First-principles data

1. YGeNO$_2$ (space group I2$_1$2$_1$2$_1$, orthorhombic): MACE-MPA-0 (machine-learned potential) mean atomic volume 11 Å^3/atom
2. Lu$_3$O (space group P6$_3$/mcm, hexagonal), under biaxial strain of +1.6% in the (10$\bar{1}$0) plane: DFT-HSE06 mean atomic volume 23 Å^3/atom